Calculated properties

MACE-MPA-0 (machine-learned potential) run on N3Ti2Zr in I4/mmm finished: volume = 10.7 Å³/atom
rVV10 run on Sr2RuSnO6 in P4/mmm finished: net magnetic moment = 0.20 μB/atom
EAM (force field) run on Mo2W in Fmmm, uniaxially strained by +2% along [001] finished: volume = 15.9 Å³/atom
PET-OMat-S (machine-learned potential) run on AlCu2Ir in R3m finished: volume = 13.1 Å³/atom
DFT (LDA) run on Sr3Si2Sb4 in C2/c finished: hole mass (harmonic mean over directions) = 0.282 m_e
r2SCANh+D4 run on ordered AgGa0.5Al0.5S2 in I-4, +1.6% biaxial strain parallel to (001) finished: calculated band gap = 2.64 eV
DFT-PBEsol run on K2GeF6 in P-3m1, +0.75% uniaxial strain along [0001] (remark: doubtful) finished: hole mass (harmonic mean over directions) = 6.496 m_e
DFT-PBEsol run on AgO2Sc in R3m finished: density = 5.951 g/cm³, mean distance to the nearest neighbour = 2.102 Å, lattice constant a = 3.139 Å, lattice constant c = 18.13 Å, mean distance from the O site to its first shell of neighbours = 2.238 Å
PET-OMAD-S (machine-learned potential) run on YHf2Nb in Pmm2 finished: volume = 22.3 Å³/atom
PBE+U run on PbFe2TiO6 in R3 finished: hole mass (harmonic mean over directions) = 1.843 m_e, largest spin moment on one atom = 4.111 μB
DFT (LDA) run on AsGaMo6 in Pm-3 (remark: doubtful) finished: density of states within about 0.2 eV of the Fermi level = 0.462 states/eV per atom
DFT-PBE run on SnGeSi2O8 in P3 finished: mean electron effective mass = 0.65 m_e
DFT-PBEsol run on MoNb2Si6 in C222 finished: density of states within about 0.2 eV of the Fermi level = 0.338 states/eV per atom
DFT-r2SCAN run on AlIr4Mn3 in Im-3m finished: density of states within about 0.2 eV of the Fermi level = 0.616 states/eV per atom, spin polarisation near the Fermi level = 98.83 %, largest spin moment on one atom = 3.624 μB
DFT-PBE run on Li5NbO5 in C2/m finished: mean distance from the Nb site to its 6 nearest neighbours = 2.000 Å
DFT-r2SCAN run on Ge4HfNb in F222 finished: density = 9.214 g/cm³, mean distance to the nearest neighbour = 2.667 Å, lattice constant a = 5.131 Å, lattice constant b = 8.818 Å, lattice constant c = 8.954 Å, mean distance from the Hf site to its 10 nearest neighbours = 2.850 Å